compound	symmetry	case	functional	density of states within about 0.4 eV of the Fermi level [states/eV per atom]
rhombohedral CoRhLa6	R-3	Ru at the Rh position, 1-in-4 replacement	PBEsol	1.168
monoclinic MoTiHfSi6	P2	Zr at the Hf position, 1-in-4 replacement	rev-vdW-DF2	0.291
keithconnite (Pd20Te7)	-	I at the Te position (12-fold site), 1-in-14 replacement	rMS-RPBEl	0.452
trigonal Sn3Pd2Y3	P31m	Pt at the Pd position, 1-in-6 replacement	MVS	0.469
tetragonal GaGe2Bi	I-42d	Sb at the Ge position, 1-in-16 replacement	HSE06	0.165
tetragonal SnCdS2	P4/mmm	neutral H at an interstitial site, 32-atom host supercell	r²SCAN+D3(BJ)	0.121
cubic Al12W	Im-3	Ge at the W position, 1-in-4 replacement	v2-sregTM	0.324
trigonal Pt5S5Se4Te	P3m1	neutral antisite S on the Pt sublattice (site 1 of 5), 45-atom host supercell	r²SCAN+D3(BJ)	0.222
cubic InZr7	Fm-3m	-	OFR2	1.386
Ca4Ag3Ge	R-3m	Si substituting for Ge, 1 in 4	r2SCAN	0.416
rhombohedral Mo3Ta2	R-3m	-	optB86b-vdW	0.513
Ta2Nb2TiC5	C2/m	-	r2SCAN	0.307